{"formula": "LiSc₄Zn₅", "sg": "C2/m, #12", "xc": "DFT (r2SCAN)", "volumetric mass density [g/cc]": 4.77, "ΔE vs. competing phases [meV per atom]": 27, "crystal binding energy relative to isolated atoms [eV/atom]": 2.85, "N(EF) [per eV per atom]": 0.69}
{"formula": "Sc₄O₄N", "sg": "R-3m, #166", "xc": "DFT (PBEsol)", "volumetric mass density [g/cc]": 4.33, "ΔE vs. competing phases [meV per atom]": 98, "N(EF) [per eV per atom]": 0.14}
{"formula": "Ni₁₆Pt₁₆Ge₆Si₂₄BAs", "sg": "P1, #1", "xc": "DFT (r2SCAN)", "volumetric mass density [g/cc]": 9.91, "ΔE vs. competing phases [meV per atom]": 41, "crystal binding energy relative to isolated atoms [eV/atom]": 5.35, "N(EF) [per eV per atom]": 0.33}
{"formula": "Na₂CrO₄ (sodium chromate)", "sg": "R-3, #148", "xc": "r²SCAN+U", "volumetric mass density [g/cc]": 2.57, "ΔE vs. competing phases [meV per atom]": 28, "expt.": "Na2CrO4 (orthorhombic, Cmcm): density = 2.72 g/cm³ (298 K)"}
{"formula": "Zr₇W₂Ge₂C₈", "sg": "P6₃/mmc, #194", "xc": "DFT (r2SCAN)", "volumetric mass density [g/cc]": 8.12, "ΔE vs. competing phases [meV per atom]": 80, "crystal binding energy relative to isolated atoms [eV/atom]": 7.23, "N(EF) [per eV per atom]": 0.28}
{"formula": "Al₂Te₂Se", "sg": "Cc, #9", "xc": "r²SCAN+rVV10", "volumetric mass density [g/cc]": 4.12, "ΔE vs. competing phases [meV per atom]": 13, "crystal binding energy relative to isolated atoms [eV/atom]": 3.71}
{"formula": "ZnBe(CN₂)₂", "sg": "I2₁2₁2₁, #24", "xc": "DFT (r2SCAN)", "volumetric mass density [g/cc]": 2.86, "ΔE vs. competing phases [meV per atom]": 25, "crystal binding energy relative to isolated atoms [eV/atom]": 5.30}
{"formula": "Ca₄GeSeS₄", "sg": "C2/m, #12", "xc": "r²SCAN+rVV10", "volumetric mass density [g/cc]": 3.21, "ΔE vs. competing phases [meV per atom]": 26, "crystal binding energy relative to isolated atoms [eV/atom]": 4.80}
{"formula": "Ni₃InSnS₂", "sg": "C2/m, #12", "xc": "DFT (r2SCAN)", "volumetric mass density [g/cc]": 6.67, "ΔE vs. competing phases [meV per atom]": 75, "crystal binding energy relative to isolated atoms [eV/atom]": 4.02, "N(EF) [per eV per atom]": 0.50}
{"formula": "Nd12ScMg45", "sg": "R3m", "xc": "DFT (r2SCAN)", "volumetric mass density [g/cc]": 3.17, "ΔE vs. competing phases [meV per atom]": 35, "N(EF) [per eV per atom]": 0.70}
{"formula": "Si₂₉Te", "sg": "I-4, #82", "xc": "DFT (r2SCAN)", "volumetric mass density [g/cc]": 2.54, "ΔE vs. competing phases [meV per atom]": 78, "crystal binding energy relative to isolated atoms [eV/atom]": 4.52, "N(EF) [per eV per atom]": 0.17}
{"formula": "NaLiO", "sg": "Pnma, #62", "xc": "DFT (r2SCAN)", "volumetric mass density [g/cc]": 2.11, "ΔE vs. competing phases [meV per atom]": 41, "crystal binding energy relative to isolated atoms [eV/atom]": 3.46}